Calculated properties

PBE+D3 gives Ge substituting for Ga in Al2GaNP2 in P3m1, No. 156 (1 in 4) (remark: doubtful) a net magnetic moment of the simulation cell (spin only) of 0.019 μ_B and a maximum local spin moment of 0.002 μ_B. PBEsol gives a neutral F vacancy in Cs2FCl in R-3m (under -1.2% of biaxial strain in the (0001) plane (on the ordered crystal's own axes), 28-atom cell) (remark: doubtful) a net magnetic moment of the simulation cell (spin only) of 1.001 μ_B. SCAN predicts that a neutral Si-on-P antisite defect (site 1 of 3) in a sheet of SiP (silicon phosphide) (36-atom cell) has a net magnetic moment of the simulation cell (spin only) of 1 μ_B and a maximum local spin moment of 0.252 μ_B. PBEsol+D3(BJ) predicts that Zn substituting for In (site 3 of 4) in In4Se3S in P3m1, No. 156 (1 in 16) (remark: doubtful: a missing or small moment may come from starting with too little spin, or none) has a net magnetic moment of the simulation cell (spin only) of 0.000 μ_B and a maximum local spin moment of 0.000 μ_B. PBE predicts that a neutral Cl monovacancy (site 3 of 3) in potassium manganese chloride K3Mn2Cl7 in I4/mmm, No. 139 (24-atom cell) has a net magnetic moment of the simulation cell (spin only) of 19 μ_B and a maximum local spin moment of 4.093 μ_B. r2SCAN predicts that Co substituting for Fe in α-bismuth ferrite (1 in 6) has a net magnetic moment of the simulation cell (spin only) of 1 μ_B and a maximum local spin moment of 3.746 μ_B. PBE predicts that a neutral S monovacancy in sodium sulfate (V) (28-atom cell) has a net magnetic moment of the simulation cell (spin only) of 6 μ_B and a maximum local spin moment of 1.341 μ_B. PBE gives a neutral Ge monovacancy (site 2 of 2) in GeSi2N4 in Pm, No. 6 (28-atom cell) a net magnetic moment of the simulation cell (spin only) of 3.962 μ_B.